Crystal, Symmetry, System, Functional, Result
Al5As4Sb, Imm2, +2.4% biaxial strain in the (001) plane, HSE06, calculated min. direct gap 1.609 eV; strain-induced change in total energy 9.350 meV per atom; mean in-plane stress (negative in compression) 2.516 GPa
CaSn2Te3, P-3m1, "+2% biaxial strain in the (0001) plane, other dimensions held", PBEsol, calculated min. direct gap 0.521 eV